{"formula": "clean m-HfO₂(1̄11)", "case": "C atom (bonded to N and 2 C; one of 2 alike) of intact adsorbed benzotriazole, surface coverage 0.76 nm⁻²", "xc": "PBEsol ΔSCF on r2SCAN+rVV10 geometries", "remark": "its lab check passed, but had no case like this; at best metastable, as a reacted form is lower", "BE(C 1s) relative to E_vac of the surface prior to adsorption (single-line experimental calibration) [eV]": 291.98}